Computed values

crystal, symmetry, system, theory, remark, E − E(P21/m ordering) [meV atom⁻¹]
TeAsI, Pm, Pm order with 67% unlike pairs, RPA@r2SCAN, -, 149.5
Mo2SSe3, Cm, -, HSE06+D3, -, 4.137
monoclinic SeTeZr, Cm, -, TM, doubtful: it includes the strain energy of another functional's geometry, -4.721
AgAuS, C2/c, -, PET-OMat-S+D3(BJ) (machine-learned potential), "doubtful: the cells may differ in a second way, such as a distortion that only some of them made, so their differences needn't come from the stated change", 7.079